* wurtzite CdS [P63mc], (11-20) surface, 8.3 Å film: PBEsol mean distance to the closest neighbouring atom 2.470 angstrom, geometric slab thickness excluding atomic radii 6.529 angstrom, shortest interatomic contact 2.444 angstrom
* Al2AsP [No. 156], (11-20)-oriented surface, 7.8 Å thick layer: LDA mean distance to the closest neighbouring atom 2.353 angstrom, geometric slab thickness excluding atomic radii 6.464 angstrom, shortest interatomic contact 2.290 angstrom
* HfPtS4 [No. 12], two-dimensional structure, 2L: r2SCAN+D3(BJ) mean distance to the closest neighbouring atom 2.424 angstrom, vertical distance between the top and bottom atoms 8.933 angstrom, average layer spacing d_avg 5.795 angstrom
* orthorhombic PtSi, (001)-oriented surface, 6.0 Å thick layer: PBE mean distance to the closest neighbouring atom 2.430 angstrom, geometric slab thickness excluding atomic radii 4.924 angstrom, shortest interatomic contact 2.408 angstrom
* MgAgAs-type LuAuSn, (110)-oriented surface, 11.8 Å thick layer: PBE mean distance to the closest neighbouring atom 2.860 angstrom, geometric slab thickness excluding atomic radii 9.975 angstrom, shortest interatomic contact 2.785 angstrom
* PbSnO2 [No. 129], two-dimensional structure, 4L: PBE+D3(BJ) mean distance to the closest neighbouring atom 2.276 angstrom, vertical distance between the top and bottom atoms 17.15 angstrom, average layer spacing d_avg 4.907 angstrom
* ScIn3Te4 [No. 121], (100)-oriented surface, 12.4 Å thick layer: LDA mean distance to the closest neighbouring atom 2.919 angstrom, geometric slab thickness excluding atomic radii 11.24 angstrom, shortest interatomic contact 2.747 angstrom
* ScGe2SbS5 [No. 156], two-dimensional structure, 1L nanosheet: r2SCAN+rVV10 mean distance to the closest neighbouring atom 2.626 angstrom, vertical distance between the top and bottom atoms 12.40 angstrom, lattice parameter a 3.803 angstrom
* PtAu [No. 187], (11-20)-oriented surface, 5.6 Å thick layer: PBEsol mean distance to the closest neighbouring atom 2.609 angstrom, geometric slab thickness excluding atomic radii 4.097 angstrom, shortest interatomic contact 2.538 angstrom
* PtPdSi2 [No. 11], (010)-oriented surface, 7.1 Å thick layer: PBEsol mean distance to the closest neighbouring atom 2.379 angstrom, geometric slab thickness excluding atomic radii 5.273 angstrom, shortest interatomic contact 2.339 angstrom
* FeSi-type RuSi, (001)-oriented surface, 4.7 Å thick layer: PBEsol mean distance to the closest neighbouring atom 2.386 angstrom, geometric slab thickness excluding atomic radii 3.019 angstrom, shortest interatomic contact 2.383 angstrom
* B2 CoFe, (110)-oriented surface, 4.0 Å thick layer: PBEsol mean distance to the closest neighbouring atom 2.334 angstrom, geometric slab thickness excluding atomic radii 1.979 angstrom, shortest interatomic contact 2.334 angstrom
* MgZn3O4 [No. 38], (010)-oriented surface, 11.9 Å thick layer: PBE mean distance to the closest neighbouring atom 1.931 angstrom, geometric slab thickness excluding atomic radii 10.90 angstrom, shortest interatomic contact 1.867 angstrom
* NiAs-type PtBi, (11-20)-oriented surface, 4.3 Å thick layer: LDA mean distance to the closest neighbouring atom 2.690 angstrom, geometric slab thickness excluding atomic radii 2.715 angstrom, shortest interatomic contact 2.690 angstrom
* Sr2HfTiO6 [No. 87], (100)-oriented surface, 11.2 Å thick layer: PBEsol mean distance to the closest neighbouring atom 2.041 angstrom, geometric slab thickness excluding atomic radii 10.39 angstrom, shortest interatomic contact 1.762 angstrom
* beta-GaSe [P63/mmc], sheet, 2 layers: r2SCAN+D3(BJ) mean distance to the closest neighbouring atom 2.445 angstrom, vertical distance between the top and bottom atoms 12.81 angstrom, average layer spacing d_avg 8.062 angstrom
* AgZn2 [P63/mmc], (10-10) surface, 13.1 Å film: r2SCAN mean distance to the closest neighbouring atom 2.588 angstrom, geometric slab thickness excluding atomic radii 12.06 angstrom, shortest interatomic contact 2.400 angstrom
* Zr2SiGe [Pmn21], (100) surface, 11.5 Å film: PBEsol mean distance to the closest neighbouring atom 2.590 angstrom, geometric slab thickness excluding atomic radii 9.747 angstrom, shortest interatomic contact 2.463 angstrom
* Bi2PCl2I [No. 31], two-dimensional structure, 2L: PBE+D3(BJ) mean distance to the closest neighbouring atom 2.745 angstrom, vertical distance between the top and bottom atoms 19.43 angstrom, average layer spacing d_avg 10.96 angstrom
* C14 HfAl2 [No. 194], (10-10)-oriented surface, 4.5 Å thick layer: PBE mean distance to the closest neighbouring atom 2.714 angstrom, geometric slab thickness excluding atomic radii 3.363 angstrom, shortest interatomic contact 2.520 angstrom
* PaPt3 [P63/mmc], (0001) surface, 5.0 Å film: r2SCAN mean distance to the closest neighbouring atom 2.843 angstrom, geometric slab thickness excluding atomic radii 2.623 angstrom, shortest interatomic contact 2.840 angstrom
* Sc3In2N5 [No. 12], (100)-oriented surface, 13.8 Å thick layer: PBEsol mean distance to the closest neighbouring atom 2.178 angstrom, geometric slab thickness excluding atomic radii 12.66 angstrom, shortest interatomic contact 1.998 angstrom
* Ga4AlPAs4 [No. 44], (100)-oriented surface, 4.0 Å thick layer: r2SCAN mean distance to the closest neighbouring atom 2.354 angstrom, geometric slab thickness excluding atomic radii 2.607 angstrom, shortest interatomic contact 2.284 angstrom
* Hf3Zr2 [No. 12], (001)-oriented surface, 14.5 Å thick layer: PBE mean distance to the closest neighbouring atom 3.089 angstrom, geometric slab thickness excluding atomic radii 13.77 angstrom, shortest interatomic contact 2.989 angstrom